With r2SCAN, with independent particles, we obtain for Hf₂CN (R-3m) a film's extinction coefficient k at 193 nm of 1.76 and a film's refractive index n at 193 nm of 2.54. With r2SCAN, we obtain for ZnSc8Hf3Ti4N16 (R3m) a contrast of the reflectance between polarisations at 633 nm of 15 points and a redness a* less yellowness b* of 15. With r2SCAN, we obtain for intermetallic Pd₅CuHg₃ (P-31m) a net moment of 0.00 μB/atom. Calculations on Ac₂O₂S (P-3m1) with r2SCAN yield a shear modulus of 48 GPa and a Young's modulus of 122 GPa. With r2SCAN, we obtain for RbMoF₄ (rubidium molybdenum fluoride) (P2₁/c) a volume of 17.1 Å³/atom. Calculations on the (01-18) face of Sc₂VMoC₄ (scandium vanadium molybdenum carbide) (R-3m) with r2SCAN yield a work function of 4.01 eV. With r2SCAN, we obtain for the CsWReSiN₆(100) surface (I4₁/a) a surface energy of 0.88 J/m2. With Boltzmann equation in PET-MAD, on a structure that the potential relaxed and DFT didn't, we obtain for HfWRe₂N₆ (hafnium tungsten rhenium nitride) (Amm2) (temperature: 300) a share of the lattice thermal conductivity that is tunnelling between modes at 300 K by the Boltzmann equation in a learned potential of 0.49 %, a share of the heat-carrying phonons' scattering that is by four-phonon collisions at 300 K by the Boltzmann equation in a learned potential of 2.4 %, a free path beyond which half of the heat is carried at 300 K by the Boltzmann equation in a learned potential of 88.0 nm, a lattice thermal conductivity along a at 300 K by the Boltzmann equation in a learned potential of 21.29 W/(m K), a lattice thermal conductivity along b at 300 K by the Boltzmann equation in a learned potential of 39.62 W/(m K) and a lattice thermal conductivity along c at 300 K by the Boltzmann equation in a learned potential of 39.30 W/(m K).